Calculated properties

MACE-MPA-0+D3(BJ) (machine-learned potential) gives Ce₂CdSnO₆ in R3 a Voigt–Reuss–Hill shear modulus of 28.93 GPa, a VRH-averaged elastic modulus E of 77.57 GPa, an elastic stiffness constant C11 of 179.1 GPa, an elastic stiffness constant C12 of 118.0 GPa, an elastic stiffness constant C13 of 65.32 GPa and an elastic stiffness constant C33 of 60.51 GPa.

DFT (LDA) gives zinc-blende CdSe in F-43m a Voigt–Reuss–Hill shear modulus of 13.38 GPa, a VRH-averaged elastic modulus E of 37.32 GPa, an elastic stiffness constant C11 of 68.08 GPa, an elastic stiffness constant C12 of 54.44 GPa and an elastic stiffness constant C44 of 20.97 GPa. Experiment gives CdSe (F-43m) a Young's modulus of 53 GPa (film, on GaSb (211)B substrate, nanoindentation). Experiment gives CdSe (P63mc) a shear modulus of 15 GPa (polycrystal, 298 K).

SevenNet-l3i5 (machine-learned potential) predicts that CrWCN in P3m1 has a Voigt–Reuss–Hill shear modulus of 124.5 GPa, a VRH-averaged elastic modulus E of 337.1 GPa, an elastic stiffness constant C11 of 738.1 GPa, an elastic stiffness constant C12 of 423.6 GPa, an elastic stiffness constant C13 of 126.8 GPa and an elastic stiffness constant C33 of 690.7 GPa.

DFT-PBEsol gives marcasite-type FeSe₂ a Voigt–Reuss–Hill shear modulus of 102.8 GPa, a VRH-averaged elastic modulus E of 247.5 GPa, a Poisson's ratio (Hill) of 0.203, a polycrystalline P-wave velocity of 6.095 km/s and a polycrystalline transverse sound velocity of 3.719 km/s.